{"formula": "Mg2ZnS3", "sg": "Cmc2_1", "xc": "DFT-r2SCAN", "ε_elec from r2SCAN": 4.22}
{"formula": "tetradymite-type Bi2Te2Se", "sg": "R-3m", "case": "temperature: 300, bands: hse06, carriers: holes, doping: 19", "xc": "AMSET without the carriers' screening of phonons (r²SCAN's bands fitted to HSE06's, with spin-orbit coupling)", "ratio of POP to total scattering rate for holes in the pristine crystal at room temperature [%]": 87, "inverse hole lifetime due to polar phonons in the impurity-free crystal at room temperature [per ps]": 66.8, "σ (p = 10¹⁹ cm⁻³, 300 K, AMSET) [S/cm]": 100, "AMSET-predicted Seebeck coefficient α at n_h = 10¹⁹ cm⁻³ and T = 300 K [μV K⁻¹]": 310}
{"formula": "boron subarsenide (B6As)", "case": "temperature: 300", "xc": "Boltzmann equation in PET-MAD, on a structure that the potential relaxed and DFT didn't", "coherence fraction κ_C/κ_L at room temperature (MLIP, BTE) [%]": 0.00, "proportion of heat-carrying phonon scattering due to 4-phonon interactions at room temperature (Peierls-Boltzmann equation, machine-learning force field) [%]": 2.0, "phonon mean free path at which the normalized cumulative κ_L reaches 0.5 (BTE with an MLFF, T = 300 K) [nm]": 380.4, "300 K lattice thermal conductivity (LTC) along a from the Peierls–Boltzmann equation using a machine-learned potential [W/m·K]": 118.98, "κ_ph,b (300 K, MLIP + BTE) [W/m·K]": 118.98, "κ_L along c at room temperature (MLIP-BTE) [W/m·K]": 103.68, "measured": "thermal conductivity 1.2 W/(cm K), or 120 W/(m K) (single crystal, 298 K)"}
{"formula": "In2ZrSe3", "sg": "P2_1/m", "xc": "DFT-r2SCAN", "theoretical density [g/cm^3]": 5.42, "ΔE vs. competing phases [meV per atom]": 38, "cohesive energy E_c [eV/atom]": 3.99}
{"formula": "Ag6SnWS8", "sg": "F-43m", "xc": "DFT-r2SCAN", "bulk modulus [GPa]": 40}
{"formula": "Sc3SiSe2", "sg": "C2/c", "xc": "isotropic Eliashberg theory in r²SCAN", "isotropic Eliashberg T_c [K]": 0.0}
{"formula": "Y3Cu5 (010) surface", "sg": "Cmcm", "xc": "DFT-r2SCAN", "γ_surf [J/m²]": 1.12}
{"formula": "Heusler Ni2TaGa (331) surface", "case": "no spin", "xc": "DFT-r2SCAN", "γ_surf [J/m²]": 2.15}
{"formula": "chalcopyrite MgSnAs2", "xc": "HSEsol", "calculated smallest valence-to-conduction band separation at the same k-point [eV]": 1.28, "calculated SOC-corrected band gap [eV]": 1.19, "theoretical density [g/cm^3]": 4.50, "ΔE vs. competing phases [meV per atom]": -25}
{"formula": "potassium lanthanum sulfide (KLaS2)", "sg": "R-3m", "xc": "r²SCAN+rVV10", "theoretical density [g/cm^3]": 3.51, "ΔE vs. competing phases [meV per atom]": -108, "cohesive energy E_c [eV/atom]": 5.03}
{"formula": "AgCd2GaTe4", "sg": "I-42m", "xc": "DFT-HSE06", "calculated band gap E_g [eV]": 1.41}
{"formula": "ordered TiGe0.5Si1.5", "sg": "C222_1", "xc": "DFT-r2SCAN", "ω_p,mid/ω_p,max (principal values)": 0.97, "solar absorption efficiency of a flat surface [%]": 45, "daylight transmittance at a film thickness of 10 nm [%]": 23, "plasmonic quality factor −ε_1/ε_2 at 633 nm": 0.00, "optical reflectance for 633 nm light [%]": 50, "polarised reflectance contrast ΔR at 633 nm [points]": 4}
{"formula": "Mn2O(BO3)", "sg": "P2_1/c", "xc": "HSE06, on the structure from r²SCAN+U, of the electrons alone, at long wavelengths", "optical anisotropy Δn": 0.195, "refractive index n": 2.019}
{"formula": "MgSiAsP", "sg": "Cc", "xc": "an optimally tuned hybrid (PBE-based, with a spin-orbit correction)", "calculated lowest direct band gap minus fundamental band gap from the optimally tuned hybrid [eV]": 0.00}
{"formula": "Th2Ru2Pb", "sg": "Cmmm", "xc": "r²SCAN, from the optical spectrum", "plasma frequency ω_p of the free electrons [eV]": 3.92}
{"formula": "CaGa2", "sg": "P6_3/mmc", "xc": "optB86b-vdW", "theoretical density [g/cm^3]": 4.76, "ΔE vs. competing phases [meV per atom]": -40, "N(E_F) [per eV per atom]": 0.13}